Calculated properties

When Be2HgZnSeTe3 (Pmm2) is calculated with PBEsol+U (remark: doubtful: it includes the strain energy of another functional's geometry), the mixing energy relative to Hg3ZnSeTe3 and Be3ZnSeTe3 in the Pmm2 structure is 24.01 meV/atom.